DFT results

1. CNb₂S [Pmmn, No. 59], spin-restricted: DFT-r2SCAN formation energy from the elements -0.85 eV per atom
2. TaVMn2 [Fm-3m]: DFT-r2SCAN formation energy from the elements -0.09 eV per atom
3. Sr₂IrO₃ (strontium iridium oxide) [Immm, No. 71]: DFT-r2SCAN formation energy from the elements -2.20 eV per atom
4. Fe₂Al₅Ge₃ (iron aluminum germanide) [Pmma, No. 51]: DFT-r2SCAN formation energy from the elements -0.09 eV per atom
5. Ba₂GeP₄Si [P2₁/m, No. 11]: DFT-r2SCAN formation energy from the elements -0.61 eV per atom
6. Ge₃MoP₅ [P1̄, No. 2]: r2SCAN+rVV10 formation energy from the elements -0.12 eV per atom
7. ZnZrWO6 [Pbcn]: r2SCANh formation energy from the elements -2.64 eV per atom
8. BO₆PdTa [P2₁/c, No. 14]: DFT-r2SCAN formation energy from the elements -2.00 eV per atom
9. Sn₃Se₅ (tin selenide) [R3̄m, No. 166]: r2SCAN+rVV10 formation energy from the elements -0.43 eV per atom
10. As₂BaO₅Zn [C2/c, No. 15]: DFT-r2SCAN formation energy from the elements -1.88 eV per atom
11. CaTa2Ni4 [I4/mmm]: DFT-r2SCAN formation energy from the elements -0.21 eV per atom
12. NiScSe (nickel scandium selenide) [P3, No. 143]: r2SCAN+rVV10 formation energy from the elements -1.21 eV per atom
13. La₂ZnNiS₆ (lanthanum zinc nickel sulfide) [Pc, No. 7]: r2SCAN+rVV10 formation energy from the elements -1.53 eV per atom
14. La₅YGe₄ (lanthanum yttrium germanide) [C2/m, No. 12]: DFT-r2SCAN formation energy from the elements -0.88 eV per atom
15. Na₄RuO₄ (sodium ruthenium oxide) [I4/m, No. 87]: DFT-r2SCAN formation energy from the elements -1.35 eV per atom
16. As₄Co₃CrGa₄O₁₂Sr₈ [P4̄2m, No. 111]: DFT-r2SCAN formation energy from the elements -2.05 eV per atom